DFT results

PBEsol predicts that ordered Mg0.5Cd2.5Ga (space group Amm2, orthorhombic) (remark: doubtful: the cell and its end members may not have kept one structure) has a mixing enthalpy with respect to Cmcm Mg3Ga and Cmcm Cd3Ga of -21.48 meV/atom.